{"formula": "CaNi₂Sb₂O₄Se₂", "sg": "I4/mmm", "case": "+1.2% uniaxial strain parallel to [110]", "xc": "r2SCAN+rVV10", "mean strain normal to the load axis [%]": -0.269}
{"formula": "Cd₃HgS₃Se", "sg": "Amm2", "xc": "HSE06", "volume [Å³/atom]": 26.5}
{"formula": "Hf3B2N", "sg": "P-3m1", "case": "+2.4% uniaxial strain along [0001]", "xc": "HSE06", "theoretical band gap Eg [eV]": 0.00}
{"formula": "NbZrW₂C₄", "sg": "P1̄", "xc": "r2SCAN+rVV10+SOC", "remark": "doubtful: it includes the strain energy of another functional's geometry", "energy relative to the P2/m ordering [meV atom⁻¹]": 25.43}